First-principles data

Within r2SCAN meta-GGA, Bi2Cu3O8 (P21/c) is found to have a stiffness coefficient c11 of 169 GPa, a stiffness coefficient c12 of 56.1 GPa, a stiffness coefficient c13 of 92.0 GPa, a stiffness coefficient c22 of 72.6 GPa, a stiffness coefficient c23 of 62.9 GPa and a stiffness coefficient c33 of 219 GPa.
Dy6Ni2Ga (Immm) was studied in r2SCAN meta-GGA, where its stiffness coefficient c11 equals 90.8 GPa, its stiffness coefficient c12 equals 39.9 GPa, its stiffness coefficient c13 equals 54.5 GPa, its stiffness coefficient c22 equals 99.1 GPa, its stiffness coefficient c23 equals 39.4 GPa and its stiffness coefficient c33 equals 98.6 GPa.
Within r²SCAN+rVV10, Pb2Sb2S5 (Pnma) is found to have a stiffness coefficient c11 of 41.9 GPa, a stiffness coefficient c12 of 20.5 GPa, a stiffness coefficient c13 of 23.6 GPa, a stiffness coefficient c22 of 88.9 GPa, a stiffness coefficient c23 of 30.3 GPa and a stiffness coefficient c33 of 56.3 GPa.
Within r2SCAN meta-GGA, HfFe6Ge6 (P6/mmm) is found to have a stiffness coefficient c11 of 275 GPa, a stiffness coefficient c12 of 80.4 GPa, a stiffness coefficient c13 of 69.1 GPa, a stiffness coefficient c33 of 317 GPa and a stiffness coefficient c44 of 69.4 GPa.